DFT results

According to r2SCAN+SOC, Cr3WMo2C6 in P3m1 has a density of states within about 0.4 eV of the Fermi level of 0.286 states/eV per atom.

At the PBEsol level, the (110) surface of MoReS2Te2 in Imm2 (5.0 Å film) shows a density of states within about 0.2 eV of the Fermi level of 0.459 states/eV per atom.